* cubic RePdAl2 (#225): r2SCAN ρ 10.32 g/cm3, ΔE vs. competing phases 176 meV atom⁻¹, crystal binding energy relative to isolated atoms 5.17 eV/atom, Fermi-level density of states 0.30 per eV per atom
* Ir4GaGe3 (Pm): r2SCAN mean atomic volume 15.7 A^3/atom